r2SCAN+rVV10 predicts that AuGaSn intermetallic [P213, no. 198] has a mean absorption of a small sphere in water from 700 to 1350 nm of 2.3 μm² per μm³ and a mean absorption of a small sphere in water from 400 to 700 nm of 9.9 μm² per μm³.
r2SCAN predicts that IrSn2 intermetallic [Fm-3m, no. 225] has a mean absorption of a small sphere in water from 700 to 1350 nm of 6.9 μm² per μm³ and a mean absorption of a small sphere in water from 400 to 700 nm of 20.0 μm² per μm³.
r2SCAN gives ScGeSi [Cmcm] a mean absorption of a small sphere in water from 700 to 1350 nm of 4.9 μm² per μm³ and a mean absorption of a small sphere in water from 400 to 700 nm of 14.5 μm² per μm³.